First-principles data

MgO (magnesium oxide), vacancy-titanium pair (VO–TiMg), charge +1, spin 1/2, about C2v symmetry by PBEsol on HSE06 geometries -> net spin on all the Mg atoms 0.03 electrons, net spin on all the O atoms 0.11 electrons, net spin on all the Ti atoms 0.86 electrons
m-zirconia, yttrium-magnesium pair (YZr–MgZr), charge 0, spin 1/2, about C1 symmetry by r²SCAN on HSE06 geometries -> net spin on all the Mg atoms 0.00 electrons, net spin on all the O atoms 1.01 electrons, net spin on all the Y atoms 0.00 electrons, net spin on all the Zr atoms -0.02 electrons